Computed values

Task: estimate the r2SCAN+rVV10 result for Rh3Bi2 (C2/m) (spin-paired calculation).
Answer: calculated bandgap energy 0.00 eV

Q: What does an optimally tuned hybrid with spin-orbit coupling give for Cs6Rb3Al3H4F14 (Immm)?
A: The calculated bandgap energy is 7.14 eV.